According to PBEsol, Nb_{Mg} in chalcopyrite MgSiP2 (1 of 10 replaced) has a substitution energy E_sub of 2.51 eV.
According to rVV10, Si_{Ga} (site 2 of 4) in ordered In0.5Ga0.5Se0.125Te0.875 (Pm) (1 of 8 replaced) (remark: doubtful) has a substitution energy E_sub of 1.41 eV.
According to PBEsol, Rh_{Si} in sinoite (Si2N2O) (1 of 12 replaced) has a substitution energy E_sub of 7.75 eV.
At the PBEsol level, As_{Ag} in L1₂-ordered Pt3Ag (1 of 8 replaced) shows a substitution energy E_sub of -0.30 eV.